According to TASK on r2SCAN geometries, 3C-SiC (F-43m) with As on 3.7% of the C sites (1.8×10²¹ cm⁻³) (periodic array of neutral dopants, at the undoped r2SCAN lattice, no spin-orbit coupling) (remark: not checked against measurements) has a height of the Fermi level above the conduction band bottom in the undoped crystal with the same free-electron density and a uniform neutralising background of 0.766 eV.

According to DFT (r2SCAN), β-Ga2O3 (C2/m) containing Ge_Ga defects at 6.3×10²⁰ cm⁻³ (1.67% of all Ga sites) (r2SCAN cell dimensions of the dopant-free crystal, periodic neutral dopants on 4-coordinate sites with O ligands, local point group m, spin-orbit effects excluded) (remark: not checked against measurements; another form is close in energy, and other methods may prefer it) has an EF − EC (rigid-band approximation, undoped host at the same electron concentration) of 0.838 eV and a density of states at the Fermi energy for a rigid-band model of the pristine host with equal electron density of 1.4e+21 per eV per cm³.

According to DFT (r2SCAN), Ge (Fd-3m) with As on 1.85% of the Ge sites (8.1×10²⁰ cm⁻³) (periodic array of neutral dopants, at the undoped r2SCAN lattice, no spin-orbit coupling, conduction band edge taken at L) (remark: not checked against measurements; the Fermi level is uncertain; the sampled k-points may miss some valleys) has an EF − EC of 0.462 eV.

At the LAK on r2SCAN geometries level, As-substituted 4H-SiC (P63mc, 6.25% of Si atoms replaced, dopant density 3.0×10²¹ cm⁻³) (periodic supercell, dopant charge state q = 0, k site next to 4 C, undoped r2SCAN cell parameters, site point group 3m, SOC not included) (remark: not checked against measurements; another form is close in energy, and other methods may prefer it) shows an EF − EC (rigid-band approximation, undoped host at the same electron concentration) of 0.533 eV and a density of states at the Fermi energy for a rigid-band model of the pristine host with equal electron density of 1.1e+22 per eV per cm³.

According to TASK on r2SCAN geometries, Ge (Fd-3m) with Bi on 0.463% of the Ge sites (2.0×10²⁰ cm⁻³) (periodic array of neutral dopants, at the undoped r2SCAN lattice, no spin-orbit coupling, conduction band edge taken at L) (remark: not checked against measurements; the sampled k-points may miss some valleys) has a height of the Fermi level above the conduction band bottom in the undoped crystal with the same free-electron density and a uniform neutralising background of 0.200 eV.

At the HSE06 on r2SCAN geometries level, the P63mc phase of ZnO incorporating 2.6×10²¹ La atoms per cm³ in place of 6.25% of its Zn atoms (periodic neutral impurities, r2SCAN lattice of the undoped host, spin-orbit coupling neglected) (remark: not checked against measurements; the Fermi level is uncertain) shows an EF − EC of 1.774 eV.

At the TASK on r2SCAN geometries level, germanium (space group Fd-3m) substitutionally doped with phosphorus to 3.4×10²⁰ atoms/cm³ (0.781 atomic percent) (neutral dopants in a periodic supercell, undoped r2SCAN lattice parameters, without SOC, CBM taken at L) (remark: not checked against measurements; the sampled k-points may miss some valleys) shows a height of the Fermi level above the conduction band bottom in the undoped crystal with the same free-electron density and a uniform neutralising background of 0.276 eV.

According to LAK on r2SCAN geometries, Hf-substituted InGaZnO4 (R3m, 11.1% of the Ga sublattice, 1.4×10²¹ cm⁻³) (ordered uncharged dopants in a crystal with separate gallium and zinc layers, r2SCAN-optimized lattice of the undoped material, spin-orbit effects ignored) (remark: not checked against measurements) has a height of the Fermi level above the conduction band bottom in the undoped crystal with the same free-electron density and a uniform neutralising background of 1.312 eV.

At the DFT (r2SCAN) level, heavily bismuth-doped 3C-SiC (F-43m, doping concentration 3.0×10²¹ cm⁻³, 6.25% Si-site substitution) (periodic neutral impurities, r2SCAN lattice of the undoped host, spin-orbit coupling neglected) (remark: not checked against measurements) shows a height of the Fermi level above the conduction band bottom in the undoped crystal with the same free-electron density and a uniform neutralising background of 0.963 eV.

At the DFT (r2SCAN) level, Bi-doped SiGe (F-43m, 7.3×10²⁰ cm⁻³, 3.12% of Ge sites substituted) (ordered-alloy model without spin-orbit coupling, periodic arrangement of neutral dopant atoms, undoped bulk r2SCAN cell dimensions) (remark: not checked against measurements) shows an EF − EC of 0.213 eV.

At the HSE06 on r2SCAN geometries level, P-doped SiGe (F-43m, 8.7×10²⁰ cm⁻³, 3.7% of Si sites substituted) (ordered-alloy model without spin-orbit coupling, periodic arrangement of neutral dopant atoms, undoped bulk r2SCAN cell dimensions) (remark: not checked against measurements) shows a height of the Fermi level above the conduction band bottom in the undoped crystal with the same free-electron density and a uniform neutralising background of 0.269 eV.

At the TASK on r2SCAN geometries level, InGaZnO4 (R3m) with Ta on 6.25% of the Ga sites (7.7×10²⁰ cm⁻³) (crystal with Ga and Zn in separate layers, periodic array of neutral dopants, at the undoped r2SCAN lattice, no spin-orbit coupling) (remark: not checked against measurements) shows an EF − EC of 1.295 eV.